| Formula | Symmetry | System | Theory | Remark | Result |
|---|---|---|---|---|---|
| diamond cubic silicon | No. 227 | Be at an interstitial site (Be_i), μ_tot(q = +2) = 0 μB, μ_tot(q = +1) = 1 μB | r2SCAN meta-GGA | this method missed its lab check | E(+2/+1) - E_VBM 0.13 eV; E_CBM - E(+2/+1) 0.64 eV |
| monoclinic hafnium oxide | - | Cu at an interstitial site (Cu_i), μ_tot(q = +2) = 1 μB, μ_tot(q = +1) = 0 μB | HISS | this method missed its lab check | E(+2/+1) - E_VBM 2.99 eV; E_CBM - E(+2/+1) 3.58 eV |
| rhombohedral molybdenum disulfide | - | Ta at an interstitial site (Ta_i) | r2SCAN+rVV10 with HSE06 band edges | a lower state may be missing; spin-orbit coupling matters here, and is left out; less sure for a partly filled d or f shell; a charge may not be stable | E(+2/+1) - E_VBM 0.64 eV; E_CBM - E(+2/+1) 0.79 eV |
| cuprous oxide (Cu2O) | No. 224 | Y at the Cu position (Y_Cu) | HSE06 hybrid DFT | spin-orbit coupling matters here, and is left out; a less sure level | E(+2/+1) - E_VBM 1.26 eV; E_CBM - E(+2/+1) 0.78 eV |
| h-boron nitride | - | Mg at the B position (Mg_B) | r2SCAN+rVV10 with HSE06 band edges | the host's gap may be too narrow; this method missed its lab check | E(+1/0) - E_VBM 1.25 eV; E_CBM - E(+1/0) 4.27 eV; E(0/-1) - E_VBM 2.23 eV; E_CBM - E(0/-1) 3.28 eV |
| monoclinic zirconia | No. 14 | Re at the Zr position (Re_Zr) | r2SCAN with HSE06 band edges | spin-orbit coupling matters here, and is left out; less sure for a partly filled d or f shell; the host's gap may be too narrow | E(+3/+2) - E_VBM 1.49 eV; E_CBM - E(+3/+2) 3.71 eV; E(+2/+1) - E_VBM 2.00 eV; E_CBM - E(+2/+1) 3.20 eV; E(+1/0) - E_VBM 3.05 eV; E_CBM - E(+1/0) 2.16 eV |
| CaF2 | Fm-3m | Si on Ca's site | r2SCAN with HSE06 band edges | a charge may not be stable; an unsure finite-size correction; the host's gap may be too narrow | E(-3/-4) - E_VBM 9.19 eV; E_CBM - E(-3/-4) 0.26 eV |
| Ta-doped 2H-WS2 monolayer (free-standing) with Ta replacing W and a neighbouring adsorbed H atom | - | - | r2SCAN+rVV10 | the same atoms are lower as another defect; such values missed their lab check | E(0/-1) - E_VBM 2.09 eV; E_CBM - E(0/-1) -0.12 eV; vacuum-aligned ε(0/-1) -3.86 eV |
| α-Al2O3 | R-3c | Fe on Al's site, net spin 2 μB at charge +1 and 3 μB at charge 0, in a metastable form at charge 0 | r2SCAN meta-GGA | a lower electronic state was found; this method missed its lab check | E(+1/0) - E_VBM 1.97 eV; E_CBM - E(+1/0) 5.18 eV |
| wurtzite aluminum nitride | No. 186 | Ge-B pair (Ge_Al–B_Al), minimum-energy configuration at every charge state | HSE06 hybrid DFT | its two charges lie on unlike sites or axes; not checked against measurements | E(+1/-1) - E_VBM 4.49 eV; pressure coefficient of the energy separation from the VBM up to the (+1/-1) level 41 meV/GPa; pressure dependence of the (+1/-1) level depth below EC, d(EC − ET)/dP 3 meV/GPa |
| vacancy of Te beside a vacancy of Te across the layer in free-standing monolayer 2H-WTe2 | - | - | dielectric-dependent range-separated hybrid r2SCAN | the defect holds the carrier little better than the perfect sheet does; such values missed their lab check | E(-1/-2) - E_VBM 2.03 eV; E_CBM - E(-1/-2) -0.13 eV; vacuum-aligned ε(-1/-2) -3.17 eV |
| free-standing InSe monolayer with N at the Se site | - | - | HSE06 hybrid DFT | such values missed their lab check | E(+1/0) - E_VBM 0.21 eV; E_CBM - E(+1/0) 2.06 eV; vacuum-aligned ε(+1/0) -6.22 eV; E(0/-1) - E_VBM 1.35 eV; E_CBM - E(0/-1) 0.92 eV; vacuum-aligned ε(0/-1) -5.08 eV |
| germanium-I | - | Zn at an interstitial site (Zn_i) | HSE06 hybrid DFT | an unsure finite-size correction; a charge may not be stable; a lower state may be missing; spin-orbit coupling matters here, and is left out; this method missed its lab check | E(+2/+1) - E_VBM 0.11 eV; E_CBM - E(+2/+1) 0.65 eV |
| Mo substituting for Zr in free-standing monolayer 1T-ZrS2 | - | - | rev-vdW-DF2 | such values missed their lab check | E(0/-1) - E_VBM 0.72 eV; E_CBM - E(0/-1) 0.42 eV; vacuum-aligned ε(0/-1) -5.88 eV |
| orthorhombic Sb2Se3 | Pnma | Ga on Sb's site, on the 4c site with 5 Se neighbours at a mean 2.84 Å | r2SCAN+rVV10 with HSE06 band edges | a charge may not be stable; a lower state may be missing | E(0/-2) - E_VBM 1.22 eV; E_CBM - E(0/-2) 0.19 eV |
| β-gallium oxide | - | Ga vacancy (V_Ga), 4-fold O-coordinated Ga site, mean distance 1.84 Å, total magnetic moment 3 μB for q = +2 and 2 μB for q = +1 | HISS | the same atoms are lower as another defect; the spin is unsure; this method missed its lab check | E(+2/+1) - E_VBM 0.85 eV; E_CBM - E(+2/+1) 4.54 eV |
| zinc blende gallium antimonide | No. 216 | Ru at an interstitial site (Ru_i) | r2SCAN+rVV10 with HSE06 band edges | an unsure finite-size correction; a lower state may be missing; spin-orbit coupling matters here, and is left out; less sure for a partly filled d or f shell; the guest may have taken a host atom's site | E(+1/0) - E_VBM 0.23 eV; E_CBM - E(+1/0) 0.65 eV |
| beta-Si3N4 | P63/m | P on Si's site, net spin 0 μB at charge -1 and 1 μB at charge -2 | HSE06 hybrid DFT | it has rearranged away from the named sites; one charge is never the lowest (negative U) | E(-1/-2) - E_VBM 5.27 eV; E_CBM - E(-1/-2) 0.50 eV |
| tetragonal rutile tin dioxide | - | Mg at an interstitial site (Mg_i) | HSE06 + a hydrogenic model with r2SCAN's band mass | a lower state may be missing; the host's gap may be too narrow; this method missed its lab check | E(+2/+1) - E_VBM 2.76 eV; E_CBM - E(+2/+1) 0.10 eV; E(+1/0) - E_VBM 2.84 eV; E_CBM - E(+1/0) 0.03 eV |
| interstitial O in amorphous In-Ga-Zn-O with an In:Ga:Zn atomic ratio of 2:1:3 | - | per-site values, averaged | r2SCAN meta-GGA | a learned potential made the glass; not checked against measurements, and a related check on crystals missed | E(0/-2) - E_VBM 0.45 eV |
| bromellite (beryllium oxide) | - | Ni at the Be position (Ni_Be) | r2SCAN with HSE06 band edges | less sure for a partly filled d or f shell; the carriers may be the host's own; a charge may not be stable; the host's gap may be too narrow; this method missed its lab check | E(+2/+1) - E_VBM 0.34 eV; E_CBM - E(+2/+1) 9.22 eV |
| N2 substituting for Te in freestanding monolayer 2H-MoTe2 | - | - | dielectric-dependent range-separated hybrid r2SCAN | such values missed their lab check | E(+1/0) - E_VBM 0.65 eV; E_CBM - E(+1/0) 1.25 eV; vacuum-aligned ε(+1/0) -4.75 eV; E(0/-1) - E_VBM 1.32 eV; E_CBM - E(0/-1) 0.59 eV; vacuum-aligned ε(0/-1) -4.08 eV |
| GeAsSe | No. 52 | H at an interstitial site (H_i) | HSE06 hybrid DFT | a lower state may be missing | E(+1/-1) - E_VBM 1.71 eV; E_CBM - E(+1/-1) 0.60 eV |
| rhombohedral BaTiO3 | R3m | interstitial Cr | r2SCAN with HSE06 band edges | a lower state may be missing; less sure for a partly filled d or f shell; a charge may not be stable; the host's gap is unsure | E(+4/+3) - E_VBM 1.07 eV; E_CBM - E(+4/+3) 2.89 eV |